First-principles data

rev-vdW-DF2 gives ordered VSe$_{0.5}$Te$_{1.5}$ [P3m1] a density of 6.517 g/cc, a mean nearest-neighbour distance of 2.634 Å, an a of 3.516 Å, a lattice constant c of 13.41 Å and an average of the 6 shortest interatomic distances from the V site of 2.653 Å.
DFT-PBEsol gives K4BiNbCl12 [R-3m] a density of 2.746 g/cc, a mean nearest-neighbour distance of 2.668 Å, an a of 7.214 Å, a lattice constant c of 35.57 Å and an average of the 6 shortest interatomic distances from the Nb site of 2.358 Å.
DFT-PBEsol gives Cr3 Li4 Ni1 O8 [R-3m] (remark: not the ground state) a density of 4.503 g/cc, a mean nearest-neighbour distance of 2.002 Å, an a of 5.769 Å, a lattice constant c of 14.22 Å and an average of the 6 shortest interatomic distances from the Cr site of 1.967 Å.
DFT-PBEsol predicts that Hf3 O6 Sr1 [P4/mmm] has a density of 8.893 g/cc, a mean nearest-neighbour distance of 2.186 Å, an a of 4.064 Å, a lattice constant c of 8.128 Å and a mean first-shell distance at the Hf site of 2.428 Å.